Simulation summary

When a Mg substitutional on Al next to a Si substitutional on Al (Mg(Al)–Si(Al)) in α-aluminium oxide (R3̄c) (charge 0, atom: Mg with 6 O at 1.93 to 2.11 Å, part of the defect) is calculated with r2SCAN ΔSCF (remark: such values missed their lab check, which had only other elements; the frozen core may make Mg's shifts 10 to 20% too large), the Mg 2p BE shift referenced to the magnesium-on-aluminum defect with charge -1 is 0.55 eV, the Mg 2p BE shift due to initial-state effects, relative to the Mg-on-Al defect at q = -1 is 0.55 eV and the final-state component of the Mg 2p CLS (vs. Mg_Al with q = -1) is 0.00 eV. When a Mg substitutional on B next to a vacancy on the N sublattice (Mg(B)–V(N)) in c-boron nitride (charge -2, atom: Mg with 3 N at 1.90 Å and 3 B at 2.03 to 2.32 Å, part of the defect) is calculated with PBEsol ΔSCF on r2SCAN geometries (remark: such values missed their lab check, which had only other elements; the ground state's spin is unsure; the frozen core may make Mg's shifts 10 to 20% too large), the Mg 2p BE shift referenced to the magnesium-on-boron defect with charge -1 is 0.17 eV.